Computed values

Calculations on Ba4HfAs4 (space group P4_2/nmc, #137) (temp. 300 K) with r²SCAN+rVV10 yield an upper cut-off frequency enclosing 50% of the integrated spectral thermal conductivity κ(ω) of 25 cm⁻¹ and an upper cut-off frequency enclosing 90% of the integrated spectral thermal conductivity κ(ω) of 71 cm⁻¹.
With DFT (r2SCAN), we obtain for InNbO3 (space group R-3) a dimensionless Fröhlich coupling strength for electrons of 2.62, an electron polaron binding energy of 138 meV, a polaronic electron mass of 2.2 m_0, a Fröhlich polaron coupling constant for holes of 1.70, a hole polaron stabilization energy of 88 meV and a m_pol (holes) of 0.77 m_0.